{"compound": "substitutional Zn on Cu sites at the (112)[1-10] symmetric tilt grain boundary of θ-phase CuAl2", "system": "one segregated atom for every 0.83 nm² of boundary", "method": "PBEsol", "remark": "not checked against measurements; the fracture surfaces are metastable", "Rice-Wang strengthening energy per solute atom (positive = strengthening, negative = embrittling), solute in its most stable site on either fracture surface [eV]": -0.31}
{"compound": "fluorinated monoclinic HfO2(-111), with 18.3 F per nm²", "system": "one impact of a neutral 25 eV He atom, incident along the normal, aimed at a point 0.1 Å from the highest Hf atom, on a line that passes 0.54 Å from F 1.8 Å above the top and 0.10 Å from Hf at the top, slab at 0 K, depths below the host's highest atom, negative above it", "method": "r2SCAN molecular dynamics", "remark": "one trajectory, not a mean", "total kinetic energy of the slab atoms after 89.2 fs [eV]": 2.89}
{"compound": "alpha-quartz SiO2", "system": "defect pair of a native oxygen interstitial and a sulfur atom occupying an oxygen lattice site (O_{i}–S_{O}), charge -1, spin 1/2, about C1 symmetry, nucleus: O with 2 Si at 1.57 to 1.71 Å, 2.72 Å from the atom with the most spin", "method": "r2SCAN on HSE06 geometries", "remark": "this charge is never the stable one; in a test radical the isotropic part was over 25% off the all-electron value", "a_iso(¹⁷O) [MHz]": -0.79, "anisotropic part b of the ¹⁷O hyperfine interaction (A∥ = a_iso + 2b) [MHz]": -2.95}
{"compound": "amorphous Ga-Zn mixed oxide with a molar Ga-to-Zn ratio of 1:2", "system": "O atom (bonded to 1 Ga and 2 Zn; 2.79 Å from the defect) at an O vacancy (charge +2; the missing O was bonded to 1 Ga and 3 Zn; nearest metals Zn at 2.1 Å, Ga at 2.3 Å, Zn at 2.5 Å, Zn at 2.7 Å and Zn at 2.9 Å)", "method": "HSE06 on r2SCAN geometries", "remark": "such values missed their lab check; a learned potential made the glass; includes a lasting rearrangement of the glass", "¹⁷O NMR quadrupolar coupling parameter C_Q [MHz]": 5.23}